{"formula": "GdScN2", "sg": "R-3m, #166", "xc": "r2SCAN meta-GGA", "calculated band gap [eV]": 0.00}
{"formula": "AuTa3O8", "sg": "P-1, #2", "xc": "r2SCAN meta-GGA", "calculated band gap [eV]": 1.16}
{"formula": "K3OsN3", "sg": "P6_3/m, #176", "xc": "HSE06 hybrid DFT", "calculated band gap [eV]": 3.73}
{"formula": "Ag7NbS6", "sg": "Pc, #7", "xc": "HSE06 hybrid DFT", "calculated band gap [eV]": 1.69}